First-principles data

MoNbHf4C5N [No. 1] was studied in HISS+SOC, where its D(E) averaged from about 0.4 eV below to about 0.4 eV above EF equals 0.295 states/eV per atom.
the ordered Mg0.5Zn0.5Se(010) surface [No. 26] (film thickness 21.3 Å) was studied in r²SCAN+D3(BJ)+SOC, where its IP equals 6.05 eV.
Neutral v_La (17-fold site) in La5Si3O [No. 69] (36-atom supercell, elemental reference states) was studied in DFT (PBEsol), where its defect formation enthalpy ΔHf equals 2.30 eV.
NiCo4 [No. 12] was studied in MACE-MPA-0 (machine-learned potential), where its atomic volume equals 10.9 A^3/atom.
Neutral v_K (site 2 of 2) in Ta2ZrK3O9 [No. 164] (45-atom supercell, elemental reference states) was studied in MACE-MPA-0 (machine-learned potential), where its defect formation enthalpy ΔHf equals 4.67 eV.
Within v2-sregTM, C_N in Ca8PN4 [No. 216] (doped with 6.25% carbon) (remark: doubtful: the average over energy may be far from the value at the Fermi level itself, and can even change the other way) is found to have a D(E) averaged from about 0.4 eV below to about 0.4 eV above EF of 0.257 states/eV per atom.
the InPd2Sb(001) surface [No. 14] (film thickness 9.2 Å) was studied in DFT-LDA (remark: doubtful: it includes the strain energy of another functional's geometry), where its surface formation energy equals 1.50 J/m2.
Within N12, Te_Se (next to 1 Ca and 3 Mo) in Chevrel phase Mo6CaSe8 (substitution level 1/16) is found to have a substitution energy E_sub of 0.94 eV.
Within r²SCAN+SOC, NbTiZr2N4 [No. 99] (remark: doubtful: it includes the strain energy of another functional's geometry) is found to have a formation energy of -1.70 eV atom⁻¹.
Within r2SCAN meta-GGA, a neutral N vacancy in Ti4Si2CN [P-3m1] (32-atom cell) is found to have an average outward displacement of the defect's nearest neighbors of 0.048 Å and a largest displacement of a host atom of 0.048 Å.
Within GFN1-xTB (tight binding), W3SeS4Te [No. 8] (remark: doubtful: it relaxed to a cell whose proportions differ from the given one's by over 8%) is found to have an electron effective mass of 0.57 m_e.
Br substituting for Se in a sheet of CdPSe2S (1 in 12) was studied in PET-OMat-S (machine-learned potential), where its substitution energy E_sub equals 0.00 eV.
Within HSE06 hybrid DFT, neutral Sc_i in BiNi2Sc5 [No. 140] (32-atom simulation cell) is found to have a D(E) averaged from about 0.4 eV below to about 0.4 eV above EF of 0.678 states/eV per atom.
The (001) surface of TiVGe [P4/nmm] (21.0 Å film) was studied in BLYP, where its net spin moment equals 0.13 μ_B/atom.
the ZrHfCTe(11-20) surface [No. 164] (film thickness 5.2 Å) was studied in HSE06 hybrid DFT, where its calculated Eg equals 0.00 eV.
In substituting for Al in ZrNbAlC [P63mc] (1 in 8) was studied in r2SCAN meta-GGA, where its D(E) averaged from about 0.4 eV below to about 0.4 eV above EF equals 0.337 states/eV per atom.
Within r²SCAN+SOC, Cu2PtRh [No. 123] is found to have a D(E) averaged from about 0.4 eV below to about 0.4 eV above EF of 1.275 states/eV per atom.
the rocksalt cerium monoxide(001) surface (film thickness 9.8 Å) was studied in HSE03, where its E_vac − EF equals 2.15 eV.
Si_Sb (next to 3 Al and 1 Ga) in AlGa6As5Sb2 [No. 1] (substitution level 1/6) was studied in r²SCAN+SOC (remark: doubtful: it includes the strain energy of another functional's geometry), where its substitution energy E_sub equals 0.69 eV.
Within r2SCAN meta-GGA, K2CO3 [P21/c] is found to have a calculated widest band gap in the vicinity of the Fermi level of 4.569 eV and a calculated occupied-unoccupied gap of 4.569 eV.
the Cu2Ge3O8(100) surface [No. 12] (film thickness 9.6 Å) was studied in r²SCAN+D3(BJ) (remark: not the ground state), where its net spin moment equals 0.15 μ_B/atom.
Within PET-OMat-S (machine-learned potential), Zn_Pd (next to 2 Cu, 3 In and 7 Pd) in InCuPd4 [No. 12] (substitution level 1/24) is found to have a substitution energy E_sub of -0.37 eV.
Na_Ta in PdTa [No. 129] (substitution level 1/16) was studied in PET-OMAD-S (machine-learned potential), where its substitution energy E_sub equals 2.47 eV.
Within r2SCAN meta-GGA, the NiSr8Ba6(11-20) surface [No. 148] (film thickness 11.3 Å) is found to have an avg. NN distance rNN of 3.656 Å, a geometric slab thickness excluding atomic radii of 10.80 Å and a shortest interatomic distance of 2.860 Å.
A 2D sheet of PdPt2Se6 [No. 162] (1L nanosheet) was studied in r²SCAN+rVV10 (remark: doubtful: it includes the strain energy of another functional's geometry), where its formation energy equals -0.31 eV atom⁻¹.
Al4ScY5 [No. 123] was studied in PET-MAD-S 1.6 (machine-learned potential), where its compression modulus equals 56 GPa.
Nb_Au in β-AuTi3 [No. 223] (substitution level 1/8) was studied in r²SCAN+rVV10, where its D(E) averaged from about 0.4 eV below to about 0.4 eV above EF equals 1.136 states/eV per atom.
F substituting for B in VB2 [P-3m1] (1 in 36) was studied in HSE06 hybrid DFT, where its D(E) averaged from about 0.4 eV below to about 0.4 eV above EF equals 0.300 states/eV per atom.
Within HISS, the CoIrMo2(110) surface [No. 123] (film thickness 3.8 Å) (remark: doubtful) is found to have a D(E) averaged from about 0.2 eV below to about 0.2 eV above EF of 0.822 states/eV per atom.
the GaRuV(110) surface [No. 107] (film thickness 10.6 Å) was studied in DFT-LDA, where its D(E) averaged from about 0.2 eV below to about 0.2 eV above EF equals 0.780 states/eV per atom.
Within r2SCAN meta-GGA, the Al5Cu4Co(010) surface [No. 12] (film thickness 6.0 Å) is found to have an E_vac − EF of 4.72 eV.
Within HSE06 hybrid DFT, neutral v_Cu (site 1 of 3) in Sn3GaCu4Sr2 [No. 115] (30-atom simulation cell) is found to have a D(E) averaged from about 0.4 eV below to about 0.4 eV above EF of 0.382 states/eV per atom.